First-principles data

Task: estimate the r2SCAN meta-GGA result for the (1 0 0) surface of B1 thorium monoarsenide.
Answer: surface energy 0.86 J/m2

Task: estimate the r2SCAN meta-GGA result for the (1 0 1) surface of D022 HfGa3 [I4/mmm, #139] (alternate slab termination).
Answer: surface energy 1.48 J/m2

Q: What does r2SCAN+rVV10 give for the (11-21) surface of Cs2CaTe2 [P-3m1, #164] (remark: perhaps lowered by a distortion)?
A: The surface energy is 0.12 J/m2.

Q: What does DFT (PBE) give for the (0001) surface of BaAu2 [P6/mmm, #191]?
A: The surface energy is 0.64 J/m2.